| Formula | Space group | System | Functional | Remark | Result |
|---|---|---|---|---|---|
| Li₂Al₂SeTe₃ | #5 | - | MS2 | doubtful: it includes the strain energy of another functional's geometry | formation energy from the elements -0.88 eV atom⁻¹ |
| CrRh2 | P63/mmc | +2% biaxial strain in the (11-20) plane | SevenNet-l3i5 (machine-learned potential) | - | elastic strain energy 9.664 meV atom⁻¹; ⟨σ_∥⟩ (tension positive) 5.834 GPa |